compound & space group & functional & remark & calculated direct band gap [eV] & bandgap calculated with spin–orbit coupling (SOC) [eV] \\
\hline
CaTm$_2$O$_4$ & Cmcm, No. 63 & HSE06 & 4f levels left out & 5.01 & 4.84 \\